Calculated properties

BHf₄In₂N (space group P3̄m1), (101̄0) face, film thickness 5.8 Å | DFT-HSE06 (remark: doubtful: it includes the strain energy of another functional's geometry) | surface energy per unit area: 2.13 J/m^2